* rhombohedral Zr2CoZn3 (#166): DFT (r2SCAN) mean Bader basin volume (Zr) 16.1 Å³, mean Bader basin volume (Co) 16.3 Å³, mean Bader basin volume (Zn) 15.8 Å³